First-principles data

[rev-vdW-DF2] ordered W₀.₅Mo₀.₅SSe [P3m1, No. 156]: energy of formation = -0.8 eV/atom
[r²SCAN] Ge₂Al₂O₅ [P-3m1, No. 164] (remark: doubtful: it includes the strain energy of another functional's geometry): energy of formation = -1.9 eV/atom
[GGA-PBEsol] Bi₂SbCl [R-3m, No. 166]: energy of formation = -0.1 eV/atom
[LDA] ordered In₀.₅Ga₀.₅As [P3m1, No. 156]: energy of formation = -0.2 eV/atom
[GGA-PBE] Pb₃ZnS₂Se₂ [I4/mmm, No. 139]: energy of formation = -0.5 eV/atom
[WC] YGaAl₂N₄ [C2/m, No. 12] (remark: doubtful: it includes the strain energy of another functional's geometry): energy of formation = -1.0 eV/atom
[LDA] CuSn₃O₄ [P4mm, No. 99] (remark: doubtful: it includes the strain energy of another functional's geometry): energy of formation = -1.3 eV/atom
[GGA-PBEsol] InGa2Sb3 [R3]: energy of formation = -0.1 eV/atom
[PW91] ordered SrHf₀.₅Ti₀.₅O₃ [Amm2, No. 38] (remark: doubtful: it includes the strain energy of another functional's geometry): energy of formation = -3.3 eV/atom
[PET-OMat-S (machine-learned potential)] CoNi₃AgCd₃ [P4mm, No. 99]: energy of formation = 0.2 eV/atom
[LDA] ordered Ga₀.₅Al₁.₅O₃ [R32, No. 155], R32 chemical order, 50% hetero-pairs (remark: doubtful: it includes the strain energy of another functional's geometry): energy of formation = -3.1 eV/atom
[GGA-PBEsol] TaW₂ [I4/mmm, No. 139]: energy of formation = -0.1 eV/atom
[RPBE] Nb₃V₂N₅ [C2/m, No. 12] (remark: not the ground state; doubtful: it includes the strain energy of another functional's geometry): energy of formation = -1.0 eV/atom
[PET-OMat-S (machine-learned potential)] TaW2Mo [C2/m], C2/m order with 67% unlike pairs: energy of formation = -0.1 eV/atom
[GGA-PBE] Sc₅Ni₄Ge₂Si₄ [Immm, No. 71]: energy of formation = -0.8 eV/atom
[LDA] ordered Sc₀.₅Al₀.₂₅In₀.₂₅N [Cm, No. 8] (remark: doubtful: it includes the strain energy of another functional's geometry): energy of formation = -1.5 eV/atom
[GGA-PBEsol] ordered Zr₀.₁₂₅Ti₀.₈₇₅N [C2/m, No. 12]: energy of formation = -1.9 eV/atom
[GGA-PBEsol] Ag5Sb [R32]: energy of formation = 0.0 eV/atom
[LDA] Ga₃As₂Sb [Cm, No. 8] (remark: doubtful: it includes the strain energy of another functional's geometry): energy of formation = -0.2 eV/atom
[PET-OMat-S (machine-learned potential)] ordered Ta₀.₅Nb₀.₅MoC [P3m1, No. 156], P3m1 chemical order, 10% hetero-pairs: energy of formation = -0.4 eV/atom
[rVV10] CuBi₂InSe₅ [P3m1, No. 156] (remark: doubtful: it includes the strain energy of another functional's geometry): energy of formation = -0.3 eV/atom
[GGA-PBE] TaNiIn₂ [I4/mmm, No. 139] (remark: doubtful: it includes the strain energy of another functional's geometry): energy of formation = 0.4 eV/atom
[PET-OMat-S (machine-learned potential)] Ni₃AgCuIn [P-6m2, No. 187]: energy of formation = 0.1 eV/atom
[MACE-MPA-0+D3(BJ) (machine-learned potential)] KScHf2O6 [P4/mmm]: energy of formation = -3.2 eV/atom
[GGA-PBEsol] CoPt₃GeSi₃ [Pm, No. 6]: energy of formation = -0.6 eV/atom
[GGA-PBEsol] Rb₂CdSeSO₆ [R-3m, No. 166]: energy of formation = -1.5 eV/atom
[MACE-MPA-0 (machine-learned potential)] MoReS₄ [Cm, No. 8] (remark: doubtful: it includes the strain energy of another functional's geometry): energy of formation = -0.6 eV/atom
[GGA-PBE] Mo3WTe8, sheet (remark: doubtful): energy of formation = -0.2 eV/atom
[r²SCAN] TaSbO₅ [Pm, No. 6] (remark: doubtful: it includes the strain energy of another functional's geometry): energy of formation = -2.3 eV/atom
[SevenNet-l3i5 (machine-learned potential)] MoReS₆ [P4/m, No. 83]: energy of formation = -0.1 eV/atom
[MACE-MPA-0 (machine-learned potential)] WReSSe₃ [P3m1, No. 156] (remark: doubtful: it includes the strain energy of another functional's geometry): energy of formation = -0.4 eV/atom
[GGA-PBEsol] AgCuN [P6₃/mmc, No. 194], initial space group P63/mmc: energy of formation = 0.8 eV/atom